Calculated properties

At the r²SCAN+rVV10 level, Ag-site Zn (Zn_Ag) (next to 6 Ag, 4 Au and 2 Pt) in PtAuAg₂ (#25) (1 out of 16) shows an average DOS within approximately ±0.4 eV of the Fermi level of 0.337 states/eV per atom.

At the GGA-PBEsol level, Mn substituting for Zr (next to 6 Hf and 6 Zr) in HfZr2 (P-62m) (1 in 24) shows an average DOS within approximately ±0.4 eV of the Fermi level of 1.083 states/eV per atom, a spin polarization near the Fermi level of 1.89 %, a net spin magnetisation per cell of 4.235 μB and a largest atomic spin magnetic moment of 3.675 μB.

At the HSE level, B substituting for Ga in InGaAs2 (R-3m) (1 in 7) shows an average DOS within approximately ±0.4 eV of the Fermi level of 0.263 states/eV per atom.

At the HISS level, a neutral Sc interstitial in Sc2Sn3Bi (I41/amd) (24-atom cell) shows an average DOS within approximately ±0.4 eV of the Fermi level of 0.376 states/eV per atom.

According to GGA-PBEsol, Ge-site As (As_Ge) (site 7 of 9) in Sn₅Ge₉ (#44) (1 out of 18) has an average DOS within approximately ±0.4 eV of the Fermi level of 0.184 states/eV per atom.

According to GGA-PBEsol, HfTa₅C₅ (#12) has an average DOS within approximately ±0.4 eV of the Fermi level of 0.329 states/eV per atom.

According to HSE, Ti₁₀B₅CSi₄ (#6) has an average DOS within approximately ±0.4 eV of the Fermi level of 0.333 states/eV per atom.

At the GGA-PBEsol level, Ta substituting for Hf in Hf3Ti3GeSi2 (P31m) (1 in 9) shows an average DOS within approximately ±0.4 eV of the Fermi level of 0.587 states/eV per atom.

According to r²SCAN, Ni substituting for Pd (10-fold site) in CaPd12 (P6/mmm) (1 in 36) has an average DOS within approximately ±0.4 eV of the Fermi level of 1.271 states/eV per atom, a spin polarization near the Fermi level of -9.07 % and a largest atomic spin magnetic moment of 1.208 μB.

At the r²SCAN-L level, neutral antisite Pd on the Bi sublattice (Pd_Bi) in Pd₆CuBi (#123) (calculated in a cell of 32 atoms) shows an average DOS within approximately ±0.4 eV of the Fermi level of 0.975 states/eV per atom.

At the GGA-PBEsol level, a neutral La monovacancy (V_La) in La₂NbIr₄Ge₃ (#115) (calculated in a cell of 30 atoms) shows an average DOS within approximately ±0.4 eV of the Fermi level of 0.620 states/eV per atom.

At the HSE level, Cu-site Ag (Ag_Cu) in WPd₃Cu₂ (#123) (1 out of 8) shows an average DOS within approximately ±0.4 eV of the Fermi level of 0.427 states/eV per atom.

According to GGA-PBEsol, a neutral O vacancy in SrMgIrO6 (P312) (27-atom cell) has an average DOS within approximately ±0.4 eV of the Fermi level of 0.626 states/eV per atom.

At the LDA level, TiAl7 (Fm-3m) shows an average DOS within approximately ±0.4 eV of the Fermi level of 0.614 states/eV per atom.

At the N12 level, Ca₃Cu₇Zn₂ (#12) shows an average DOS within approximately ±0.4 eV of the Fermi level of 0.469 states/eV per atom.

At the vdW-DF-cx level, La₅Ga₂ (#15) shows an average DOS within approximately ±0.4 eV of the Fermi level of 1.284 states/eV per atom.